[r2SCAN] intermetallic Mg2RuZn3 [No. 166]: mean imaginary dielectric constant ε₂ due to interband transitions at wavelengths of 800 to 2500 nm = 26
[r2SCAN] Ca2NiCuAs2 [P-6m2]: mean imaginary dielectric constant ε₂ due to interband transitions at wavelengths of 800 to 2500 nm = 12
[r2SCAN] intermetallic Zr3Au2Al7 [No. 166]: mean imaginary dielectric constant ε₂ due to interband transitions at wavelengths of 800 to 2500 nm = 42
[r2SCAN] intermetallic Pt5Cu [No. 12]: mean imaginary dielectric constant ε₂ due to interband transitions at wavelengths of 800 to 2500 nm = 76
[r2SCAN] intermetallic Ta5MoMn4 [No. 123]: mean imaginary dielectric constant ε₂ due to interband transitions at wavelengths of 800 to 2500 nm = 23
[r2SCAN] sodium palladium germanide NaPd2Ge2 [No. 139]: mean imaginary dielectric constant ε₂ due to interband transitions at wavelengths of 800 to 2500 nm = 27
[r2SCAN+rVV10] intermetallic La4Ni3Bi8 [No. 115]: mean imaginary dielectric constant ε₂ due to interband transitions at wavelengths of 800 to 2500 nm = 28
[r2SCAN] intermetallic TiWCr [No. 107]: mean imaginary dielectric constant ε₂ due to interband transitions at wavelengths of 800 to 2500 nm = 31
[r2SCAN] intermetallic Zr5AgSn3 [No. 193]: mean imaginary dielectric constant ε₂ due to interband transitions at wavelengths of 800 to 2500 nm = 29
[r2SCAN] V4Mo2Al3C3 [C2/c]: mean imaginary dielectric constant ε₂ due to interband transitions at wavelengths of 800 to 2500 nm = 24
[r2SCAN] intermetallic Y4Ir2Ga [No. 166]: mean imaginary dielectric constant ε₂ due to interband transitions at wavelengths of 800 to 2500 nm = 30
[r2SCAN] titanium vanadium boride TiV2B6 [No. 191]: mean imaginary dielectric constant ε₂ due to interband transitions at wavelengths of 800 to 2500 nm = 33
[r2SCAN] intermetallic MgHfPd [No. 129]: mean imaginary dielectric constant ε₂ due to interband transitions at wavelengths of 800 to 2500 nm = 22
[r2SCAN] intermetallic Sr3Ir4Zn2 [No. 12]: mean imaginary dielectric constant ε₂ due to interband transitions at wavelengths of 800 to 2500 nm = 24
[r2SCAN] Y5TaRu6 [Immm]: mean imaginary dielectric constant ε₂ due to interband transitions at wavelengths of 800 to 2500 nm = 19
[r2SCAN] intermetallic Ba2Sr2Au3 [No. 199]: mean imaginary dielectric constant ε₂ due to interband transitions at wavelengths of 800 to 2500 nm = 34